Computed values

## BaCrTeO6 in C2
r2SCAN results
specific heat at constant volume at 298 K: 0.403 J/(g K)

## HAsTeO₅ in P2₁/c, No. 14
r²SCAN+rVV10 results
specific heat at constant volume at 298 K: 0.469 J/(g K)

## Sr3O2(SO4) in Cmc21
r2SCAN results
specific heat at constant volume at 298 K: 0.479 J/(g K)

## NiP₂S₆ in C2, No. 5
r²SCAN+rVV10 results
specific heat at constant volume at 298 K: 0.602 J/(g K)

## AgPO₃ in P2₁/c, No. 14
r2SCAN results
specific heat at constant volume at 298 K: 0.459 J/(g K)

## LiGaRh₄O₈ in F4̄3m, No. 216
r2SCAN results
specific heat at constant volume at 298 K: 0.412 J/(g K)

## CsRbTeSe in P3m1, No. 156
r²SCAN+rVV10 results
specific heat at constant volume at 298 K: 0.231 J/(g K)

## C₁₄H₁₄CoN₂O₈ in P1̄, No. 2
r²SCAN+rVV10 results
specific heat at constant volume at 298 K: 0.986 J/(g K)

## BaNd₂O₄ in Pnma, No. 62
r2SCAN results
specific heat at constant volume at 298 K: 0.310 J/(g K)

## Li₂VBr₄ in Cmmm, No. 65
r²SCAN+U results
specific heat at constant volume at 298 K: 0.432 J/(g K)

## Ni₂FeNbO₆ in R3, No. 146
r²SCAN+U results
specific heat at constant volume at 298 K: 0.531 J/(g K)

## Cs2HfS3 in Cmcm
r²SCAN+rVV10 results
specific heat at constant volume at 298 K: 0.260 J/(g K)

## NiPS3 in C2/m
r²SCAN+rVV10 results
specific heat at constant volume at 298 K: 0.570 J/(g K)

## InAl₂As₃ in Cc, No. 9
r²SCAN+rVV10 results
specific heat at constant volume at 298 K: 0.343 J/(g K)

## InIrF6 in C2/m
r²SCAN+rVV10 results
specific heat at constant volume at 298 K: 0.390 J/(g K)

## rock-salt InN in Fm-3m
r2SCAN results
specific heat at constant volume at 298 K: 0.325 J/(g K)

## K₃Bi₃HfSe₈ in R3̄m, No. 166
r²SCAN+rVV10 results
specific heat at constant volume at 298 K: 0.234 J/(g K)

## SrAg₂O₄ in I4₁/a, No. 88
r2SCAN results
specific heat at constant volume at 298 K: 0.380 J/(g K)

## ScPSe2S2 in P-1
r²SCAN+rVV10 results
specific heat at constant volume at 298 K: 0.443 J/(g K)

## MgV2O4 in Cm
r²SCAN+U results
specific heat at constant volume at 298 K: 0.680 J/(g K)

## Sn₂(BF₄)F₃ in Pnma, No. 62
r²SCAN+rVV10 results
specific heat at constant volume at 298 K: 0.517 J/(g K)

## RuO(SO₄) in C2/c, No. 15
r2SCAN results
specific heat at constant volume at 298 K: 0.525 J/(g K)

## hydroxylborite (Mg₃(BO₃)(OH)₃)
r2SCAN results
specific heat at constant volume at 298 K: 1.08 J/(g K)

## Sc₂GeO₅ in C2/c, No. 15
r2SCAN results
specific heat at constant volume at 298 K: 0.601 J/(g K)